Computed values

Task: estimate the r²SCAN result for RuPdAlGa (No. 47) (in the RuPdZnGa lattice).
Answer: total EPC strength λ 0.194 and electron mean free path at 300 K 30.65 nm

Task: estimate the PBEsol result for Ba2AuIn3 (Cm) (-3% biaxial strain in the (001) plane).
Answer: volume per atom 28.7 A^3/atom

Task: estimate the PBEsol result for Hf₂ZrSeS₅ (No. 8).
Answer: average electron effective mass 0.50 mₑ

Q: What does r²SCAN give for ordered Ta₀.₅Nb₀.₅Au (No. 123) (in the TaNbPd₂ lattice)?
A: The phonon-induced electrical resistivity parallel to the basal plane at 300 K is 10.55 μΩ-cm, the phonon-limited electrical resistivity ρc at 300 K is 16.47 μΩ-cm, the total EPC strength λ is 0.502 and the electron mean free path at 300 K is 7.470 nm.

Q: What does PBEsol give for Sc2Ag3 (I4/mmm)?
A: The ab-plane ρ × λ is 12.93 10⁻¹⁶ Ω m², the ρλ along the c-axis is 12.86 10⁻¹⁶ Ω m² and the isotropic Poisson ratio (VRH) is 0.365.

Q: What does MS0 give for PbAl₂Si₂O₈ (No. 147)?
A: The average electron effective mass is 0.66 mₑ.

Q: What does PET-MAD-S 1.6 (machine-learned potential) give for Ga4SnAs2Se (I-42m)?
A: The formation enthalpy is -0.32 eV/atom.

Task: estimate the HSE06 result for ordered In₀.₅Ga₀.₅Pd (No. 63).
Answer: near-Fermi-level density of states (DOS, window half-width ≈ 0.2 eV) 0.241 states/eV per atom

Q: What does LDA give for CuBiTe (No. 31)?
A: The formation enthalpy is 0.01 eV/atom.

Task: estimate the PBEsol+SOC result for Zr₅VAu₂ (No. 115) (remark: not the ground state).
Answer: near-Fermi-level density of states (DOS, window half-width ≈ 0.4 eV) 1.003 states/eV per atom, max. atomic spin moment ms 1.070 Bohr magnetons and maximum absolute site-resolved orbital moment m_orb 0.029 Bohr magnetons

Q: What does r2SCAN+D3(BJ)-ATM give for Fr₂NaGaF₆ (No. 225)?
A: The low-frequency dielectric constant is 7.5.

Q: What does MACE-MPA-0 (machine-learned potential) give for MgGa₄ (No. 87)?
A: The c44 is 12.82 GPa, the isotropic Poisson ratio (VRH) is 0.414, the longitudinal sound speed in the polycrystalline material is 3.238 km/s, the speed of sound (shear waves, polycrystal) is 1.237 km/s and the Debye temperature derived from elastic moduli is 157.1 K.